With r2SCAN meta-GGA, we obtain for orthorhombic TaMnFe intermetallic (space group Imma) a 5d orbital population per Ta atom (occupied states) of 4.0, a mean energy of the filled tantalum 5d states measured from the Fermi level of -2.59 eV, a 3d orbital population per Mn atom (occupied states) of 5.8, a mean energy of the filled manganese 3d states measured from the Fermi level of -2.24 eV, a 3d orbital population per Fe atom (occupied states) of 6.8 and a mean energy of the filled iron 3d states measured from the Fermi level of -2.51 eV.
Calculations on rhombohedral Rb3Ac3ZrO8 (rubidium actinium zirconium oxide) (space group R-3m) with r2SCAN meta-GGA yield a NN Zr–O separation of 2.16 Å, a NN Ac–O separation of 2.48 Å and a NN Rb–O separation of 2.98 Å.
With r2SCAN shifted to the HSE06 gap, we obtain for orthorhombic KInF4 (potassium tetrafluoroindate) (space group Pnma) a refractive index for 589 nm light polarised parallel to the a-axis of 1.44, a refractive index nb at 589 nm of 1.42 and a refractive index nc at 589 nm of 1.42.
Calculations on cubic GdYbAg2 intermetallic (space group Fm-3m) with r2SCAN meta-GGA yield a density of states at the Fermi level of 0.98 per eV per atom.